Calculated properties

compound, space group, case, functional, remark, true compressive stress (at 12% compressive strain) [GPa], true compressive stress (at 14% compressive strain) [GPa], true compressive stress (at 16% compressive strain) [GPa]
TiAl, P4/mmm, "L10 structure, in compression along [100], other stresses relaxed", r²SCAN, "run without spin, though a magnetic state lies lower at the highest stress", 10.6, 11.1, 10.7